Computed values

amorphous Si3N4 with 4.3 NH2 and 4.3 NH per nm², carrying the product of Mo(PhEt)2 → Mo(PhEt)* + PhEt, reaction Mo(PhEt)* + H2 → Mo(H2)* + PhEt (with further changes of bonds, with the co-reactant's H-H bond parted), 1.16 nm² surface unit cell, gas-phase pressure of 10 Pa | transition-state theory on rev-vdW-DF2//r2SCAN+rVV10 (remark: not checked against measurements; a lower path may exist; its edge-sharing tetrahedra may be unusually reactive; one patch of a glass that a learned potential made; other bonds change too; the precursor's own reaction is doubtful; the saddle covers only part of the step; the slab has a lower form) | Arrhenius activation energy of the reaction from the adsorbed state at 250 °C: 1.52 eV | log10[k(250 °C)/s⁻¹] for the adsorbed precursor state reacting: -3.0 | common logarithm of the rate coefficient for the reverse process (per second) at 250 °C: 2.2 | log10 of the reaction probability at 250 °C: -16.0
bare W(110), reaction [C4H7O]* + MoOCl4 → Cl* + [C4H7O]MoOCl3* at a full inhibitor layer of butanal (bound by butanal → C4H7O* + ½ H2; 4.0 per nm²), 1.48 nm² cell, gas at 10 Pa | transition-state theory on rev-vdW-DF2//r2SCAN+rVV10 (remark: not checked against measurements; from a constrained structure, not a true saddle; the adsorbed precursor is ionized, so this holds only at about one per cell; the top may be a constrained point on the way into the layer; with estimated vibrations) | Arrhenius activation energy of the reaction from the adsorbed state at 400 °C: 0.34 eV | log10[k(400 °C)/s⁻¹] for the adsorbed precursor state reacting: 9.6 | log10 of the gross forward rate per site in s⁻¹ at 400 °C, not corrected for the reverse reaction: 3.7
clean a-HfO₂ surface, reaction MoCl5 → MoCl4* + Cl* at a full inhibitor layer of butanethiol (bound by BuSH → C4H9S* + H*; 0.8 per nm²), 1.19 nm² surface unit cell, gas-phase pressure of 10 Pa | transition-state theory on r2SCAN+rVV10 (remark: not checked against measurements; from a constrained structure, not a true saddle; its electronic state is in doubt; one patch of a glass that a learned potential made; with estimated vibrations) | Arrhenius activation energy of the reaction from the adsorbed state at 400 °C: 0.63 eV | log₁₀ of the Arrhenius prefactor for the surface reaction starting from the adsorbed state, in s⁻¹, at 400 °C: 13.2 | log10[k(400 °C)/s⁻¹] for the adsorbed precursor state reacting: 8.5 | common logarithm of the rate coefficient for the reverse process (per second) at 400 °C: 6.1 | log10 of the gross forward rate per site in s⁻¹ at 400 °C, not corrected for the reverse reaction: 4.1
amorphous SiO2 with 4.1 OH per nm², reaction O-H* + SiH3(nBu) → O-SiH2(nBu)* + H2 (SiH3(nBu) = butylsilane), 1.45 nm² cell, gas at 10 Pa | transition-state theory on ωB97M-V//r2SCAN+rVV10 (remark: r2SCAN+rVV10 missed its lab check on sticking probabilities; one patch of a glass that a learned potential made; the slab has a lower form) | Arrhenius activation energy of the reaction from the adsorbed state at 250 °C: 1.58 eV | log10[k(250 °C)/s⁻¹] for the adsorbed precursor state reacting: -4.1 | common logarithm of the rate coefficient for the reverse process (per second) at 250 °C: -14.2 | log10 of the reaction probability at 250 °C: -15.1
Ru (0001), bare, reaction Ru(tmm)(CO)3 → Ru(tmm)(CO)2* + CO* (Ru(tmm)(CO)3 = tricarbonyl(trimethylenemethane)ruthenium) at a full inhibitor layer of aniline (bound by aniline → C6H6N* + ½ H2; 1.9 per nm²), less one molecule per cell,, 1.57 nm² surface unit cell, gas-phase pressure of 10 Pa | transition-state theory on optB88-vdW//r2SCAN+rVV10 (remark: not checked against measurements; with estimated vibrations) | Arrhenius activation energy of the reaction from the adsorbed state at 250 °C: 0.04 eV | log10[k(250 °C)/s⁻¹] for the adsorbed precursor state reacting: 12.7 | common logarithm of the rate coefficient for the reverse process (per second) at 250 °C: 10.8 | log10 of the gross forward rate per site in s⁻¹ at 250 °C, not corrected for the reverse reaction: 4.2
clean (100) surface of TiN, reaction [C4H10O3Si]H* + Ru(EtCp)2 → [C4H10O3Si]Ru(EtCp)* + EtCpH (Ru(EtCp)2 = bis(ethylcyclopentadienyl)ruthenium) at a full inhibitor layer of butyltrihydroxysilane (bound by Si(nBu)(OH)3 → SiC4H11O3* + ½ H2; 5.6 per nm²), less one molecule per cell,, 1.78 nm² surface unit cell, gas-phase pressure of 10 Pa | transition-state theory on r2SCAN+rVV10 (remark: not checked against measurements; from a constrained structure, not a true saddle; with estimated vibrations) | Arrhenius activation energy of the reaction from the adsorbed state at 250 °C: 5.94 eV | log₁₀ of the Arrhenius prefactor for the surface reaction starting from the adsorbed state, in s⁻¹, at 250 °C: 13.5 | log10[k(250 °C)/s⁻¹] for the adsorbed precursor state reacting: -43.7 | log10 of the reaction probability at 250 °C: -56.7
bare C54 TiSi₂(001) surface, reaction Ru(EtCp)(NC4H4) → C11H12NRu* + H* (by C-H scission; Ru(EtCp)(NC4H4) = (ethylcyclopentadienyl)(pyrrolyl)ruthenium), 1.57 nm² surface unit cell, gas-phase pressure of 10 Pa | transition-state theory on rev-vdW-DF2//r2SCAN+rVV10 (remark: this method missed its lab check on sticking probabilities; its electronic state is in doubt; the adsorbed molecule has a nearly broken bond; the slab has a lower form) | Arrhenius activation energy of the reaction from the adsorbed state at 250 °C: 0.77 eV | log10[k(250 °C)/s⁻¹] for the adsorbed precursor state reacting: 5.3
amorphous Al2O3 with 7.2 OH per nm², reaction [C6H4N3]* + Mo(CO)6 → [C6H4N3]Mo(CO)5* + CO at a full inhibitor layer of benzotriazole (bound by benzotriazole + OH* → C6H4N3* + H2O; 3.6 per nm²), less one molecule per cell,, 1.11 nm² cell, gas at 10 Pa | transition-state theory on ωB97M-V//r2SCAN+rVV10 (remark: not checked against measurements; an unconfirmed saddle; one patch of a glass that a learned potential made; the slab has a lower form; with estimated vibrations) | Arrhenius activation energy of the reaction from the adsorbed state at 250 °C: 1.34 eV | log10[k(250 °C)/s⁻¹] for the adsorbed precursor state reacting: -0.6 | common logarithm of the rate coefficient for the reverse process (per second) at 250 °C: 3.3 | log10 of the reaction probability at 250 °C: -10.7